Within PET-OMat-S (machine-learned potential), famatinite-type In3GaAs4 (+1.5% axial strain in the [001] direction) is found to have a total energy per atom referenced to zero strain of 1.044 meV atom⁻¹ and a uniaxial stress (tension positive) of 0.779 GPa.
Within CHGNet 0.3.0 (machine-learned potential), cadmium germanium phosphide chalcopyrite (ε_biax = +4.5% in the (001) plane) is found to have a total energy per atom referenced to zero strain of 5.224 meV atom⁻¹ and an average in-plane normal stress (+ tensile, − compressive) of 0.782 GPa.
L10 NiPt (P4/mmm) (+4.5% shear strain between [001] and [100]) was studied in PET-OMat-S (machine-learned potential), where its total energy per atom referenced to zero strain equals 9.415 meV atom⁻¹ and its σ_shear equals 5.046 GPa.
Within DFT-LDA, hexagonal lanthanum oxysulfide ((0001) in-plane biaxial strain of +4.5%, no out-of-plane cell relaxation) is found to have a total energy per atom referenced to zero strain of 57.70 meV atom⁻¹ and an average in-plane normal stress (+ tensile, − compressive) of 9.579 GPa.
21R-SiC (R3m) (-3% uniaxial strain along [1-100]) was studied in Tersoff (force field), where its total energy per atom referenced to zero strain equals 13.30 meV atom⁻¹ and its uniaxial stress (tension positive) equals -13.68 GPa.
CaRu2S5O (Cm) (+2% uniaxial strain along [100]) was studied in CHGNet 0.3.0 (machine-learned potential), where its total energy per atom referenced to zero strain equals 1.150 meV atom⁻¹ and its uniaxial stress (tension positive) equals 0.969 GPa.
Within PET-OMAD-S (machine-learned potential), S4 Sc5 Se1 (Immm) (-1.5% axial strain along [100] at fixed cross-section) is found to have a total energy per atom referenced to zero strain of 2.131 meV atom⁻¹ and a uniaxial stress (tension positive) of -2.625 GPa.
Within r2SCAN meta-GGA, HgAsSb (P3m1) (-1% biaxial strain in the (0001) plane) is found to have a total energy per atom referenced to zero strain of 0.319 meV atom⁻¹ and an average in-plane normal stress (+ tensile, − compressive) of -0.291 GPa.
Ba3 Bi4 In2 (C2/m) (+1.5% axial strain along [001] at fixed cross-section) was studied in PET-OMAD-S (machine-learned potential), where its total energy per atom referenced to zero strain equals 1.097 meV atom⁻¹ and its uniaxial stress (tension positive) equals 0.599 GPa.
stannite copper cadmium germanium selenide (ε_biax = -2% in the (001) plane) was studied in DFT (PBEsol), where its total energy per atom referenced to zero strain equals 4.407 meV atom⁻¹.
Within MACE-MPA-0 (machine-learned potential), alpha-TiPd (+1% axial strain in the [001] direction) is found to have a total energy per atom referenced to zero strain of 0.729 meV atom⁻¹ and a uniaxial stress (tension positive) of 1.504 GPa.
Within DFT-LDA, zincblende cadmium telluride ([001]–[110] shear strain: +3%) is found to have a total energy per atom referenced to zero strain of 2.038 meV atom⁻¹ and a σ_shear of 0.663 GPa.
Cd4 S5 Zn1 (I-4m2) ((001) in-plane biaxial strain of -2.4%, no out-of-plane cell relaxation) was studied in Stillinger-Weber (force field), where its total energy per atom referenced to zero strain equals 14.02 meV atom⁻¹ and its average in-plane normal stress (+ tensile, − compressive) equals -4.130 GPa.
C1 N3 Nb2 Ta2 (Cm) (-3% axial strain along [100] at fixed cross-section) was studied in SevenNet-l3i5 (machine-learned potential), where its total energy per atom referenced to zero strain equals 15.55 meV atom⁻¹ and its uniaxial stress (tension positive) equals -15.31 GPa.
Hg3 Te7 Zn4 (R3m) (ε_biax = -3% in the (0001) plane) was studied in MACE-MPA-0 (machine-learned potential), where its total energy per atom referenced to zero strain equals 15.55 meV atom⁻¹ and its average in-plane normal stress (+ tensile, − compressive) equals -2.628 GPa.
Sr4Te3 (R-3m) (-0.8% uniaxial strain along [1-100]) was studied in MACE-MPA-0+D3(BJ) (machine-learned potential), where its total energy per atom referenced to zero strain equals 0.245 meV atom⁻¹ and its uniaxial stress (tension positive) equals -0.241 GPa.
Within EAM (force field), Cu2 Fe1 (P21/m) ([100]–[010] shear strain: +4.5%) (remark: not the ground state) is found to have a total energy per atom referenced to zero strain of 4.881 meV atom⁻¹ and a σ_shear of 2.935 GPa.
Al1 C1 Zr3 (Pm-3m) (ε_biax = +1% in the (001) plane) was studied in PET-OMat-S (machine-learned potential), where its total energy per atom referenced to zero strain equals 3.013 meV atom⁻¹ and its average in-plane normal stress (+ tensile, − compressive) equals 2.584 GPa.
Au4 Bi1 In2 Sb1 (Amm2) (-0.8% axial strain in the [010] direction) was studied in DFT (PBEsol) (remark: doubtful), where its total energy per atom referenced to zero strain equals 0.121 meV atom⁻¹.
Within DFT (PBEsol), Al2 As7 B3 Ga2 (R3m) (ε_biax = +3% in the (0001) plane) is found to have a total energy per atom referenced to zero strain of 18.41 meV atom⁻¹ and an average in-plane normal stress (+ tensile, − compressive) of 4.993 GPa.
Within DFT (PBEsol), Cl2 Hg1 S1 Sb2 Se1 (Cm) (ε_biax = -2% in the (100) plane) is found to have a total energy per atom referenced to zero strain of 2.823 meV atom⁻¹ and an average in-plane normal stress (+ tensile, − compressive) of -0.747 GPa.
Within HISS, In7 Pb5 (Pmm2) (ε_biax = +1.5% in the (001) plane) (remark: doubtful) is found to have a total energy per atom referenced to zero strain of 1.501 meV atom⁻¹.
CdGa4Sb4S (R3m) (+0.8% uniaxial strain along [11-20]) was studied in vdW-DF2, where its total energy per atom referenced to zero strain equals 0.212 meV atom⁻¹ and its uniaxial stress (tension positive) equals 0.362 GPa.
Within rigid-ion Morse (force field), O10 Sr4 Zr3 (I4/mmm) (+1% axial strain in the [110] direction) is found to have a total energy per atom referenced to zero strain of 0.870 meV atom⁻¹ and a uniaxial stress (tension positive) of 1.862 GPa.
Within OFR2, Ir1 Rh1 Si2 (P21/m) (ε_biax = +0.5% in the (010) plane) is found to have a total energy per atom referenced to zero strain of 0.678 meV atom⁻¹ and an average in-plane normal stress (+ tensile, − compressive) of 1.519 GPa.
Within MACE-MPA-0 (machine-learned potential), Cd1 O2 S12 Si4 Sr4 Zn1 (P-4) (+2% axial strain in the [100] direction) is found to have a total energy per atom referenced to zero strain of 1.616 meV atom⁻¹ and a uniaxial stress (tension positive) of 1.100 GPa.
Within DFT (PBEsol), MgCdSSe (R3m) (+1.5% uniaxial strain along [0001], other dimensions held) is found to have a total energy per atom referenced to zero strain of 1.505 meV atom⁻¹ and a uniaxial stress (tension positive) of 1.265 GPa.
Within CHGNet 0.3.0 (machine-learned potential), Cu1 Ni1 Y1 Zn1 (R3m) (+2% axial strain in the [11-20] direction) is found to have a total energy per atom referenced to zero strain of 1.271 meV atom⁻¹ and a uniaxial stress (tension positive) of 1.256 GPa.
Within MEAM (force field), Cr3 Fe1 (Cmcm) ((001) in-plane biaxial strain of -2.4%, no out-of-plane cell relaxation) is found to have a total energy per atom referenced to zero strain of 21.42 meV atom⁻¹ and an average in-plane normal stress (+ tensile, − compressive) of -12.96 GPa.
Pb9Sb8S21 (C2/c) (+3.38% shear strain between [100] and [010]) was studied in PET-OMat-S (machine-learned potential), where its total energy per atom referenced to zero strain equals 1.690 meV atom⁻¹ and its σ_shear equals 0.578 GPa.
Within DFT (PBEsol), Fe4Si3Ge3 (C222) (-0.75% uniaxial strain along [001]) is found to have a total energy per atom referenced to zero strain of 0.559 meV atom⁻¹ and a uniaxial stress (tension positive) of -1.844 GPa.
Cd1 Mg1 Te2 (Amm2) (+3% axial strain in the [010] direction) was studied in PET-OMAD-S (machine-learned potential), where its total energy per atom referenced to zero strain equals 2.289 meV atom⁻¹ and its uniaxial stress (tension positive) equals 0.692 GPa.